First-principles data

Crystal & System & Functional & Remark & Calculated dopant-induced band-gap change ΔE$_g$ between host-derived band edges [eV] \\
\hline
Sb-doped SiGe (F-43m, 2.2×10²⁰ cm⁻³, 0.926% of Si sites substituted) & ordered alloy, periodic array of neutral dopants, at the undoped r2SCAN lattice, no spin-orbit coupling & TASK on r²SCAN geometries & the same calculation in HSE06 missed its lab check & -0.015 \\
InAs (space group F-43m) doped with C to 1.1×10²¹ cm⁻³ (6.25% substitution of As) & periodic array of neutral dopants, at the undoped r2SCAN+rVV10 lattice, no spin-orbit coupling & HSE06 on r²SCAN geometries & this method missed its lab check & -0.182 \\